Crystal & Space group & lab value & Functional & Elastic shear modulus [GPa] & Elastic modulus [GPa] \\
\hline
SmPaO4 & R-3m & - & DFT (r2SCAN) & 92 & 238 \\
ScOF & P4_2/m & - & r2SCAN+rVV10 & 62 & 162 \\
Ba4CoNb3O12 & R-3m & - & DFT (r2SCAN) & 74 & 190 \\
Be2SiS4 & I-4 & - & r2SCAN+rVV10 & 53 & 128 \\
LaCu3Ni4O12 & Im-3 & - & DFT (r2SCAN) & 98 & 256 \\
LiZn2InS4 & I-4 & - & r2SCAN+rVV10 & 26 & 68 \\
IrPdSi & F-43m & - & DFT (r2SCAN) & 84 & 224 \\
Cs4BeAl3Ti3O12(AsO4) & P1 & - & DFT (r2SCAN) & 19 & 49 \\
CuZn2AlS4 & Pc & - & DFT (r2SCAN) & 36 & 95 \\
NaSr2Zr2Zn8 & R3m & - & DFT-PBEsol & 23 & 58 \\
4H-GaAs & P63mc & GaAs (F-43m): Young's modulus 118 GPa; GaAs (phase not stated): shear modulus 46.6 GPa (isotropic average) & DFT (LDA) & 46 & 113 \\
Mn6VSi11O30 & P1 & - & r2SCAN+U & 80 & 202 \\
CsY3Ge5 & Cmcm & - & DFT-PBEsol & 32 & 78 \\
KCuZrTeSe2 & P2_1/m & - & DFT (r2SCAN) & 18 & 46 \\
MgAl2N2 & R-3m & - & DFT (r2SCAN) & 96 & 238 \\
RuTaO5 & P2/m & - & DFT (r2SCAN) & 102 & 260 \\
KTi12Sn2Bi4Sb8 & Pmm2 & - & r2SCAN+rVV10 & 21 & 55 \\
Hf9PdZn3Pb & P6_3/mmc & - & r2SCAN+rVV10 & 38 & 104 \\
Ni7Co2O10 & P-1 & - & r2SCAN+U & 103 & 263 \\
GeO & P212121 & - & DFT (r2SCAN) & 19 & 47 \\
CeZr3C2N2 & R-3m & - & DFT (r2SCAN) & 150 & 361 \\
Ti2Fe3Si & Immm & - & r2SCAN+rVV10 & 157 & 386 \\
CsHf3Sn2Bi3 & P6/mmm & - & r2SCAN+rVV10 & 20 & 51 \\
Sc6Nb12C17 & P-31m & - & DFT (r2SCAN) & 172 & 417 \\
Ti3Cr2Si3 & C2/m & - & DFT (r2SCAN) & 93 & 224 \\
Hg2Pt3S8 & R-3m & - & DFT (r2SCAN) & 20 & 52 \\
NaCa2LaFe2O6(TeO3) & P2_1 & - & DFT (r2SCAN) & 27 & 68 \\
YInS2 & P63/mmc & - & r2SCAN+rVV10 & 26 & 66 \\
MnHfO3 & R-3 & - & r2SCAN+U+rVV10 & 60 & 160 \\
Ta2WAu & P4/mmm & - & DFT (r2SCAN) & 75 & 203 \\
RhPt3Sb4 & P-3m1 & - & DFT (r2SCAN) & 38 & 106 \\
BaLa5Al2N2 & P4/mmm & - & DFT (r2SCAN) & 37 & 91 \\